Computed values

- coincidence interface of Rh(111) with Ti(0001), matched at 16:13 surface cells, rotated by 13.9°, Ti strained by 1.6% and 1.6%: r2SCAN+rVV10 (remark: not checked against measurements; an idealized interface) Wcl inside Rh (interfacial Rh layer stays attached) 4.00 J/m^2